Calculated properties

| Compound | Symmetry | Method | Result | experimental value |
|---|---|---|---|---|
| beta-tin | I4_1/amd | r2SCAN | ρ 7.15 g/cm³; ΔE vs. competing phases 126 meV per atom; cohesive energy E_c 3.13 eV per atom; N(E_F) 0.44 per eV per atom | density 7.28 g/cm³ (white tin, 293 K), cohesive energy 301.7 kJ/mol |
| monoclinic Rb2HgSnS4 | C2 | r2SCAN+rVV10 | ρ 4.44 g/cm³; ΔE vs. competing phases 2 meV per atom; cohesive energy E_c 3.17 eV per atom | - |
| In6TeO12 | R-3 | r2SCAN+rVV10 | ρ 7.23 g/cm³; ΔE vs. competing phases -1 meV per atom; cohesive energy E_c 4.53 eV per atom | - |
| tetragonal VAl | P4/mmm | r2SCAN | ρ 4.38 g/cm³; ΔE vs. competing phases 49 meV per atom; cohesive energy E_c 4.43 eV per atom; N(E_F) 0.52 per eV per atom | - |
| CuMn3Br8 | C2/m | r2SCAN+U+rVV10 | ρ 4.57 g/cm³; ΔE vs. competing phases 18 meV per atom | - |
| triclinic ordered SiSe0.25S0.75 | P-1 | r2SCAN+rVV10 | ρ 2.97 g/cm³; ΔE vs. competing phases 444 meV per atom; cohesive energy E_c 3.97 eV per atom; N(E_F) 0.03 per eV per atom | - |
| rhombohedral CeHf3N4 | R-3m | r2SCAN | ρ 12.12 g/cm³; ΔE vs. competing phases 2 meV per atom; cohesive energy E_c 7.17 eV per atom; N(E_F) 0.39 per eV per atom | - |
| CaZrO3 | R3c | r2SCAN | ρ 4.49 g/cm³; ΔE vs. competing phases 12 meV per atom; cohesive energy E_c 6.84 eV per atom | CaZrO3 (perovskite type, Pnma): density 4.621 g/cm³ (X-ray cell volume) |
| rhombohedral InGeSe | R-3m | r2SCAN+rVV10 | ρ 5.41 g/cm³; ΔE vs. competing phases 6 meV per atom; cohesive energy E_c 3.57 eV per atom | - |
| rhombohedral MgCoTi(PO4)3 | R3c | r2SCAN+U | ρ 3.22 g/cm³; ΔE vs. competing phases 25 meV per atom | - |
| cubic Hf2TcAl | Fm-3m | r2SCAN | ρ 11.17 g/cm³; ΔE vs. competing phases 100 meV per atom; cohesive energy E_c 6.13 eV per atom; N(E_F) 0.38 per eV per atom | - |
| PtZn2Ga | F-43m | r2SCAN | ρ 11.37 g/cm³; ΔE vs. competing phases 203 meV per atom; cohesive energy E_c 3.13 eV per atom; N(E_F) 0.23 per eV per atom | - |
| tetragonal YNi2Ga2 | P4/nmm | r2SCAN+rVV10 | ρ 7.25 g/cm³; ΔE vs. competing phases 23 meV per atom; cohesive energy E_c 4.65 eV per atom; N(E_F) 0.62 per eV per atom | - |
| tetragonal BaGaBi2 | I4/mmm | r2SCAN | ρ 7.67 g/cm³; ΔE vs. competing phases 81 meV per atom; cohesive energy E_c 2.91 eV per atom; N(E_F) 0.32 per eV per atom | - |
| orthorhombic strontium yttrium oxide (SrY2O4) | Pnma | r2SCAN | ρ 5.35 g/cm³; ΔE vs. competing phases -11 meV per atom; cohesive energy E_c 6.68 eV per atom | density 5.28 g/cm³ (polycrystal, 298 K, 98.8% dense, geometric measurement) |
| rhombohedral ScInTe3 | R3m | r2SCAN | ρ 5.29 g/cm³; ΔE vs. competing phases 11 meV per atom; cohesive energy E_c 3.59 eV per atom | - |